Calculated properties

Crystal, Case, Functional, Minimum adsorbate–surface O–Rh distance [Å]
O adatom on Rh(211) precovered with 7.5 O atoms per nm², supercell area of 1.07 nm², rev-vdW-DF2, 1.97